DFT results

single-layer α-In2Se3 (octahedral In down)/As (0001) interface by r2SCAN+rVV10 → unrelaxed work of separation 0.273 J/m², spacing 3.25 Å, work function of the contact 4.73 eV, change of vacuum level on adding the sheet -0.829 eV
cubic CdS (110)/PbSe (100) stack by r2SCAN+rVV10 → work of separation 0.390 J/m², shortest distance across 2.86 Å, interface dipole 0.750 eV
NiSi2 (110)/Ca2Ga2O5 (010) stack by r2SCAN+rVV10 (remark: this method failed a lab check: work of separation) → work of separation 1.33 J/m²
Li (100)/HoS (100) stack by r2SCAN+rVV10 → work of separation 0.854 J/m², shortest distance across 2.34 Å, contact potential 0.652 eV
Pt2Si (100)/InGaAs2 (100) [zincblende (110)] stack by r2SCAN+rVV10 → shortest distance across 2.44 Å, interface dipole 0.998 eV
Pt/CdTe (001) interface by r2SCAN with HSE06 band edges (remark: this method failed a lab check: a barrier's change between two contacts on one III–V crystal; this method failed a lab check: a barrier's change between two nitrides or other such compounds on Si or Ge) → electron barrier 0.335 eV, hole barrier 0.908 eV; vs observed: Pt on CdTe: Schottky barrier for electrons = 0.76 eV (300 K, vacuum cleaved, C-V), Schottky barrier for holes = 1.03 eV
Bi2Se3 on ZrNCl by r2SCAN+rVV10 with HSE06 band edges (remark: this method failed a lab check: barrier for holes) → hole barrier from the lower sheet into the upper -1.07 eV
film of AgBr (100) on Nd2O2S (0001), coincidence cell 2 by r2SCAN+rVV10 with HSE06 band edges (remark: 4f levels left out) → valence offset (film less substrate) 0.249 eV, conduction offset (film less substrate) -1.70 eV